Calculated properties

According to r2SCAN+rVV10, the etch step (*O)SiF3 + ClF3(g) → *OClF2 + SiF4(g) (ClF3 breaking the last Si-O back bond; once the site has reacted with 1 HF) on amorphous SiO₂ with a surface F coverage of 4.1 nm⁻² (initial d(Si-F) = 1.56, 1.57, 1.57 Å and d(Si-O) = 1.61 Å at the reacting Si, 1.61 Å bond broken, cell area 1.45 nm²) (remark: one edge is a state of the slab's back; one patch of a glass that a learned potential made; one site of one small amorphous model; the surface is metastable, as it has a lower form) has a lowest unoccupied energy level of the slab relative to vacuum after the reaction step and removal of any gaseous product of -5.55 eV.